Relaxed structures from a DFT study of a vacancy of Te next to a vacancy of Zn in ZnTe (F-43m)

They can include metastable forms and reference structures, such as a clean host or a free molecule. Learned potentials proposed many of the starting structures, and made any amorphous part.

A periodic cell (127 Te and 127 Zn atoms), relaxed in r2SCAN:
254
Lattice="-12.2286 12.2286 12.2286 12.2286 -12.2286 12.2286 12.2286 12.2286 -12.2286" pbc="T T T"
Te 10.698 13.756 -10.698
Zn 12.219 9.201 -9.2
Te 13.781 7.658 -7.658
Te 7.641 7.637 -7.636
Te 10.696 10.697 -7.638
Te 7.642 13.756 -7.639
Zn 11.826 6.466 -6.466
Zn 6.122 6.095 -6.095
Zn 9.145 9.186 -6.103
Te 7.649 4.577 -4.577
Te 4.585 7.638 -4.584
Te 7.628 10.708 -4.577
Te 10.647 7.651 -4.522
Zn 18.371 3.072 -3.072
Zn 3.064 6.106 -3.051
Zn 6.109 9.162 -3.05
Zn 12.243 9.201 -3.072
Zn 9.171 12.227 -3.054
Zn 6.116 15.283 -3.063
Zn 6.134 3.045 -3.045
Zn 9.172 6.003 -2.925
Zn 15.637 6.466 -2.655
Te 13.657 1.65 -1.649
Te 10.82 4.486 -1.649
Te 1.531 1.529 -1.529
Te 7.675 1.533 -1.533
Te 19.863 1.525 -1.524
Te 16.822 4.522 -1.475
Te 4.59 4.582 -1.525
Te 1.528 7.638 -1.53
Te 7.632 7.642 -1.522
Te 13.693 7.651 -1.475
Te 4.581 10.7 -1.527
Te 10.696 10.692 -1.524
Te 7.641 13.756 -1.527
Te 4.589 16.816 -1.534
Zn 12.304 0.077 -0.077
Zn 9.248 3.133 -0.077
Zn 6.142 0.02 -0.02
Zn 18.325 -0.009 0.009
Zn 15.174 2.926 -0.001
Zn 3.063 3.059 0.001
Zn 21.397 3.054 0
Zn 12.096 6.003 -0.001
Zn 0.003 6.114 0.005
Zn 6.118 6.108 0.014
Zn 3.06 9.162 -0.002
Zn 9.162 9.154 0.009
Zn -0.004 12.229 0.002
Zn 6.115 12.222 0
Zn 12.225 12.227 0
Zn 3.069 15.274 -0.02
Te 1.535 -1.52 1.52
Te 7.646 -1.525 1.525
Te 13.748 -1.512 1.513
Te 19.87 -1.531 1.532
Te 4.594 1.528 1.524
Te 10.704 1.533 1.497
Te 16.813 1.523 1.539
Te 1.53 4.585 1.53
Te 7.659 4.577 1.513
Te 13.748 4.577 1.522
Te -1.53 7.639 1.529
Te 4.582 7.642 1.534
Te 10.694 7.642 1.539
Te 16.807 7.637 1.53
Te 1.52 10.686 1.521
Te 7.639 10.699 1.532
Te -1.533 13.753 1.537
Te 4.58 13.753 1.532
Te 10.698 13.756 1.531
Te 1.525 16.811 1.497
Te -1.533 19.867 1.532
Zn 6.124 -3.047 3.048
Zn 12.237 -3.042 3.043
Zn 9.191 0.02 3.03
Zn 12.216 3.045 3.037
Zn 6.128 3.066 3.043
Zn 15.266 6.095 3.049
Zn 3.045 12.203 3.044
Zn 0.014 15.301 3.028
Zn 6.143 15.277 3.028
Zn 3.041 18.328 3.003
Zn 18.34 -3.061 3.061
Zn 3.062 0.013 3.051
Zn 15.279 -0.013 3.053
Zn 21.393 0.001 3.057
Zn -0.003 3.064 3.055
Zn 18.333 3.051 3.062
Zn -3.055 6.117 3.067
Zn 3.054 6.116 3.065
Zn 9.158 6.108 3.053
Zn -0.007 9.167 3.067
Zn 6.11 9.169 3.061
Zn 12.221 9.162 3.062
Zn -3.066 12.22 3.075
Zn 9.172 12.222 3.057
Te 7.643 -4.584 4.584
Te 13.754 -4.581 4.582
Te 4.587 -1.527 4.584
Te 10.699 -1.524 4.577
Te 16.812 -1.534 4.589
Te 1.53 1.534 4.583
Te 7.647 1.528 4.577
Te 13.753 1.525 4.581
Te -1.528 4.586 4.591
Te 4.59 4.584 4.582
Te 10.696 4.582 4.581
Te 16.808 4.584 4.586
Te 1.527 7.643 4.592
Te 7.637 7.642 4.589
Te 13.755 7.637 4.586
Te -1.535 10.69 4.587
Te 4.579 10.699 4.592
Te 10.698 10.7 4.59
Te 1.465 13.704 4.578
Te 7.639 13.753 4.591
Te -1.582 16.751 4.578
Te 4.601 16.839 4.571
Zn 3.409 14.884 5.763
Zn 6.168 -6.13 6.13
Zn 12.237 -6.113 6.113
Zn 9.184 -3.051 6.109
Zn 15.287 -3.064 6.117
Zn 3.041 -3.003 6.13
Zn -0.013 0.021 6.102
Zn 6.12 0.013 6.109
Zn 12.23 -0.001 6.108
Zn 18.333 0.002 6.112
Zn -3.062 3.061 6.115
Zn 3.058 3.067 6.113
Zn 9.17 3.059 6.108
Zn 15.277 3.051 6.107
Zn -0.007 6.122 6.123
Zn 6.107 6.116 6.117
Zn 12.222 6.106 6.107
Zn 18.335 6.112 6.113
Zn -3.071 9.176 6.121
Zn 3.037 9.18 6.134
Zn 9.173 9.162 6.112
Zn 15.283 9.164 6.113
Zn -6.111 12.216 6.121
Zn 6.128 12.203 6.126
Zn -0.132 12.23 6.226
Zn -3.056 15.154 6.226
Te 7.674 -7.646 7.647
Te 13.759 -7.643 7.644
Te 4.601 -4.57 7.619
Te 10.705 -4.582 7.642
Te 1.525 -1.497 7.647
Te 7.651 -1.52 7.637
Te 13.756 -1.53 7.641
Te -1.533 1.532 7.647
Te 4.589 1.534 7.642
Te 10.7 1.529 7.64
Te 16.809 1.53 7.643
Te -4.588 4.588 7.644
Te 1.528 4.588 7.644
Te 7.641 4.585 7.641
Te 13.756 4.586 7.641
Te -7.639 7.647 7.646
Te -1.532 7.648 7.647
Te 4.58 7.643 7.645
Te 10.701 7.638 7.643
Te -7.638 13.754 7.647
Te -4.57 10.716 7.652
Te 1.52 10.707 7.652
Te 7.651 10.686 7.651
Te 4.593 13.704 7.707
Te -1.408 13.878 7.743
Zn -2.98 12.306 9.096
Zn 12.234 -9.171 9.171
Zn 9.192 -6.102 9.184
Zn 12.235 -3.055 9.174
Zn 6.143 -3.028 9.181
Zn 3.069 0.021 9.184
Zn 9.179 0.008 9.175
Zn 15.285 -0.004 9.168
Zn 0 3.063 9.171
Zn 6.116 3.064 9.174
Zn 12.229 3.058 9.166
Zn -3.059 6.121 9.17
Zn 3.048 6.122 9.178
Zn 9.167 6.114 9.168
Zn 15.287 6.116 9.162
Zn -6.1 9.186 9.163
Zn -0.013 9.192 9.184
Zn 6.104 9.167 9.178
Zn 12.226 9.174 9.165
Zn -9.165 12.228 9.17
Zn 9.169 12.229 9.175
Zn 2.946 12.23 9.303
Te 10.703 -7.647 10.705
Te 7.639 -4.59 10.704
Te 4.58 -1.532 10.704
Te 10.698 -1.53 10.702
Te 1.524 1.532 10.705
Te 7.641 1.527 10.702
Te 13.753 1.524 10.697
Te -1.528 4.589 10.7
Te 4.58 4.586 10.699
Te 10.695 4.582 10.697
Te 1.524 7.648 10.704
Te 7.642 7.639 10.702
Te 13.758 7.647 10.695
Te -4.582 7.652 10.701
Te -7.634 10.705 10.701
Te -1.524 10.732 10.696
Te 4.585 10.69 10.706
Te 10.698 10.698 10.702
Zn 12.225 -12.221 12.221
Zn 9.171 -3.056 12.236
Zn 6.115 0.001 12.236
Zn -3.05 3.054 12.221
Zn 3.056 3.061 12.233
Zn 9.171 3.054 12.231
Zn -6.108 6.12 12.216
Zn 0.001 6.121 12.23
Zn 6.104 6.118 12.227
Zn 12.216 6.127 12.208
Zn -9.167 9.178 12.216
Zn -3.037 9.199 12.209
Zn 3.05 9.176 12.242
Zn 9.164 9.173 12.228
Zn 6.128 -6.125 12.255
Zn 3.045 -3.043 12.255
Te -4.577 4.592 13.749
Te 7.628 4.578 13.749
Te 7.651 -7.651 13.772
Te 1.52 -1.52 13.772
Te 7.639 -1.531 13.758
Te 4.581 1.527 13.758
Te 1.528 4.588 13.759
Te -7.642 7.645 13.757
Te 4.584 7.64 13.763
Te -1.53 7.652 13.753
Zn 6.11 -3.061 15.288
Zn 3.06 0.002 15.296
Zn 0.006 3.055 15.284
Zn 6.109 3.051 15.296
Zn -3.044 6.12 15.28
Zn 3.058 6.112 15.293
Zn 9.145 6.103 15.272
Te 7.637 -4.589 16.816
Te 4.582 -1.534 16.816
Te 1.528 1.53 16.819
Te 7.632 1.523 16.815
Te -1.524 4.587 16.811
Te 4.585 4.584 16.82
Zn 0.003 -0.004 18.344
Zn -3.037 3.045 18.331
Zn 3.064 3.051 18.351
Te 1.53 -1.53 19.872
Te -1.526 1.524 19.876
